B20 RhSn, (001) surface, 5.1 Å film; PW91; work function 4.52 eV
CoCuAl (F-43m, cubic), (110) surface, 7.7 Å film; optB86b-vdW; work function 4.71 eV